formula, system, method, remark, result
amorphous In-Ga-Zn-O (In:Ga:Zn = 1:3:6), "O atom (bonded to 1 In, 1 Ga and 1 Zn; 3.73 Å from the defect) at an O vacancy holding one H (charge -1; as H on metal; the missing O was bonded to 1 Ga and 2 Zn; nearest metals Ga at 1.5 Å, Zn at 1.7 Å, Zn at 1.8 Å, Zn at 2.7 Å and Ga at 3.3 Å)", LAK on r2SCAN geometries, "such values missed their lab check; a learned potential made the glass; metals trap two of the electrons, and in HSE06 such forms are almost never as stable as charge +1", quadrupole coupling C_Q of ¹⁷O 4.50 MHz
"Al–Au pair (neutral atoms, isolated)", energetically lowest electronic state obtained, scalar-relativistic r2SCAN, -, energy of the next electron configuration found above the lowest (0.9 Å apart) 0.36 eV; energy of the next electron configuration found above the lowest (1 Å apart) 0.11 eV; energy of the next electron configuration found above the lowest (1.1 Å apart) 0.67 eV; energy of the next electron configuration found above the lowest (1.2 Å apart) 0.02 eV; energy of the next electron configuration found above the lowest (1.3 Å apart) 0.39 eV; energy of the next electron configuration found above the lowest (1.4 Å apart) 0.68 eV